First-principles data

* K2NaGaP2 [Ibam]: HSE06@PBE computed lowest direct bandgap 2.006 eV
* Rb2TlSbCl6 [Fm-3m]: HSE06 computed lowest direct bandgap 1.758 eV
* Te3MoO12 [R-3], (0001) in-plane biaxial strain of +1%, no out-of-plane cell relaxation: HSE06@PBE computed lowest direct bandgap 3.015 eV
* HfPbSi2O8 [Imm2], at 5 GPa: HSE06@PBE computed lowest direct bandgap 3.336 eV
* SnPtS4 [P2/m], +1% (100) biaxial strain: PBE+D3(BJ) computed lowest direct bandgap 0.977 eV
* ZrPtP2Br2 [Pm]: HSE06@PBE computed lowest direct bandgap 0.521 eV
* Cu2InGaO4 [Imm2]: PBEsol computed lowest direct bandgap 0.646 eV
* ScYTa2O8 [C2]: HSE03 computed lowest direct bandgap 5.319 eV